Formula  Space group  Case  Method  Result
MoVSe4  -  ultrathin sheet  GGA-PBEsol  mean distance to the closest neighbouring atom 2.474 Å; thickness d from the bottommost to the topmost atom 3.324 Å; unit-cell edge length a 3.267 Å; b 5.661 Å; average of the 3 shortest interatomic distances from the Se site 2.491 Å
orthorhombic Cu2GeSe3  Imm2, orthorhombic  -1.5% biaxial strain parallel to (001), zero out-of-plane strain  r²SCAN  mean distance to the closest neighbouring atom 2.364 Å; shortest Ge nearest-neighbour distance 2.356 Å; longest Ge bond length in the first coordination shell 2.482 Å
Pd2SeTe  -  ultrathin sheet  GGA-PBEsol  mean distance to the closest neighbouring atom 2.504 Å; thickness d from the bottommost to the topmost atom 2.744 Å; unit-cell edge length a 4.271 Å; average of the 8 shortest interatomic distances from the Pd site 2.780 Å
TaSiC2  P3m1, trigonal  +2.4% biaxial strain parallel to (0001), zero out-of-plane strain  GGA-PBEsol  mean distance to the closest neighbouring atom 1.985 Å; shortest C nearest-neighbour distance 1.921 Å; longest C bond length in the first coordination shell 2.153 Å
Ti4GeSi7  C2, monoclinic  ε = -3.6% along [010], all other strain components zero  GGA-PBEsol  mean distance to the closest neighbouring atom 2.518 Å; shortest Si nearest-neighbour distance 2.488 Å; longest Si bond length in the first coordination shell 3.172 Å
TaAsCl  R3m, rhombohedral  strained +1.2% in shear between [1-100] and [0001]  PBE+D3(BJ)  mean distance to the closest neighbouring atom 2.579 Å; shortest Cl nearest-neighbour distance 2.510 Å; longest Cl bond length in the first coordination shell 2.511 Å
ZrO2  Fm-3m, cubic  at the lattice parameters of CeO2  GGA-PBE  mean distance to the closest neighbouring atom 2.366 Å; average of the 8 shortest interatomic distances from the Zr site 2.366 Å
PtSnO2  R-3m, rhombohedral  at the lattice parameters of PtCoO2  GGA-PBEsol  mean distance to the closest neighbouring atom 1.871 Å; average of the 6 shortest interatomic distances from the Sn site 1.968 Å
CaMgTe2  P3m1  +3.6% biaxial strain in the (0001) plane, other dimensions held  GGA-PBEsol  mean distance to the closest neighbouring atom 2.905 Å; shortest Mg nearest-neighbour distance 2.820 Å; longest Mg bond length in the first coordination shell 2.947 Å
Cu2Cr2PAs  P4mm, tetragonal  strained +3.6% in shear between [110] and [001]  GGA-PBEsol  mean distance to the closest neighbouring atom 2.371 Å; shortest Cu nearest-neighbour distance 2.402 Å; longest Cu bond length in the first coordination shell 2.986 Å
Lu3PbS4  Pm-3m, cubic  at the lattice parameters of Lu3ScS4  GGA-PBE  mean distance to the closest neighbouring atom 2.675 Å; average of the 6 shortest interatomic distances from the Pb site 2.675 Å
NiAs-type SnCu  -  ε = -4.5% along [0001], all other strain components zero  GGA-PBEsol  mean distance to the closest neighbouring atom 2.517 Å; shortest Sn nearest-neighbour distance 2.661 Å; longest Sn bond length in the first coordination shell 2.661 Å
PdTeSe  P3m1, trigonal  +3% biaxial strain parallel to (0001), zero out-of-plane strain  PBE+D3(BJ)  mean distance to the closest neighbouring atom 2.648 Å; shortest Pd nearest-neighbour distance 2.625 Å; longest Pd bond length in the first coordination shell 2.695 Å
Sb4Se3Te3  Pm  -3% uniaxial strain along [100], other dimensions held  PBE+D3(BJ)  mean distance to the closest neighbouring atom 2.782 Å; shortest Sb nearest-neighbour distance 2.641 Å; longest Sb bond length in the first coordination shell 3.472 Å
Hf2S3Se  P3m1, trigonal  strained +2.25% in shear between [0001] and [11-20]  PBE+D3(BJ)  mean distance to the closest neighbouring atom 2.562 Å; shortest Hf nearest-neighbour distance 2.532 Å; longest Hf bond length in the first coordination shell 2.669 Å
Sr2CdP2  Ibam  on the lattice of Sr2ZnP2  GGA-PBE  mean distance to the closest neighbouring atom 2.758 Å; average of the 4 shortest interatomic distances from the Cd site 2.616 Å
NbSi5C3Ge3  P3m1, trigonal  +3.6% biaxial strain parallel to (0001), zero out-of-plane strain  GGA-PBE  mean distance to the closest neighbouring atom 2.106 Å; shortest C nearest-neighbour distance 1.886 Å; longest C bond length in the first coordination shell 2.155 Å
GeSnTe4  -  ultrathin sheet  GGA-PBEsol  mean distance to the closest neighbouring atom 2.825 Å; thickness d from the bottommost to the topmost atom 3.558 Å; unit-cell edge length a 3.880 Å; b 6.820 Å; average of the 3 shortest interatomic distances from the Te site 2.857 Å
IrNbS4  -  ultrathin sheet, at the lattice parameters of TaNbS4  GGA-PBE  mean distance to the closest neighbouring atom 2.436 Å; thickness d from the bottommost to the topmost atom 3.033 Å; average of the 6 shortest interatomic distances from the Ir site 2.424 Å
TiCuSn  P63mc  +3% shear strain between [1-100] and [11-20]  GGA-PBEsol  mean distance to the closest neighbouring atom 2.604 Å; shortest Sn nearest-neighbour distance 2.514 Å; longest Sn bond length in the first coordination shell 3.216 Å
stannite-type Cu2ZnSnS4  -  ε = -3% along [001], all other strain components zero  GGA-PBE  mean distance to the closest neighbouring atom 2.322 Å; shortest Zn nearest-neighbour distance 2.351 Å; longest Zn bond length in the first coordination shell 2.351 Å
Pb2ZrSnO6  P4/mmm, tetragonal  at the lattice parameters of Ba2ZrSnO6  GGA-PBE  mean distance to the closest neighbouring atom 2.261 Å; average of the 12 shortest interatomic distances from the Pb site 2.972 Å
GeSi4C5  R3m  on the lattice of PbSi4C5  GGA-PBE  mean distance to the closest neighbouring atom 1.969 Å; average of the 4 shortest interatomic distances from the Ge site 2.026 Å
α-Ti  P63/mmc, hexagonal  strained +3.6% in shear between [0001] and [1-100]  GGA-PBEsol  mean distance to the closest neighbouring atom 2.793 Å; shortest Ti nearest-neighbour distance 2.793 Å; longest Ti bond length in the first coordination shell 2.902 Å